{"compound": "Mg₂ZnAl₂", "space_group": "P2/m", "method": "PET-MAD-S 1.6 (machine-learned potential)", "remark": "doubtful", "lowest Γ-point phonon frequency excluding acoustic modes (imaginary reported as negative) [cm⁻¹]": 68.89}
{"compound": "C₂H₂N₄O₁₂", "space_group": "P2₁/c", "system": "+2.4% biaxial strain parallel to (010), zero out-of-plane strain", "method": "DD-RSH-CAM", "calculated lowest direct band-gap energy E_dir [eV]": 9.605}
{"compound": "Co₂PtCu", "space_group": "Pmmm", "method": "LDA", "density of states N(E) averaged over approximately EF ± 0.2 eV [states/eV per atom]": 1.072, "Fermi velocity averaged over the Fermi surface [10⁵ m/s]": 2.676, "spin polarization near the Fermi level [%]": -67.10, "isotropic shear modulus μ (Hill approximation) [GPa]": 110.3, "Hill Young's modulus EH [GPa]": 288.3, "largest local spin magnetic moment μ_spin [Bohr magnetons]": 1.626}
{"compound": "KRbU₂O₆", "space_group": "Fm-3m", "method": "PBEsol", "largest local spin magnetic moment μ_spin [Bohr magnetons]": 1.053, "median energy of optical transitions [eV]": 6.478}
{"compound": "AuBiS", "space_group": "P1", "method": "r2SCAN", "atomic volume [Å^3/atom]": 28}
{"compound": "Hf₆TlGaN", "space_group": "F-43m", "method": "LAK", "remark": "doubtful: it includes the strain energy of another functional's geometry", "enthalpy of formation [eV atom⁻¹]": -0.3}
{"compound": "Ga2Al4As3Bi3", "space_group": "P3m1", "method": "r2SCAN", "reflectance (589 nm) [%]": 39.15, "refractive index at 589 nm": 4.114, "k at 589 nm": 0.942, "refractive index at 193 nm": 1.020, "k at 193 nm": 2.428}
{"compound": "SrAgAuSiTe3Se", "space_group": "P1", "method": "HSE06", "calculated lowest direct band-gap energy E_dir [eV]": 1.232, "hole effective mass (harmonic mean over directions) [m_0]": 0.390}